Calculated properties

the amorphous In0.7Ti0.3O1.2N0.3–4H-SiC interface was studied in r²SCAN with hybrid band edges (remark: a learned potential made the glass), where its hole tunneling barrier equals 1.303 eV.

a tetragonal LaOCl(001)/α-W(100) junction was studied in r²SCAN+rVV10 (remark: carriers leaked into the film; an idealized interface; this method failed its lab check), where its inverse interfacial capacitance density at fixed ionic positions equals -2.6 m²/F and its interface contribution to EOT (frozen ions) equals -0.9 Å.